BaSr11V24O72 (space group Pm)
functional: DFT (r2SCAN)
volume: 13 Å³ per atom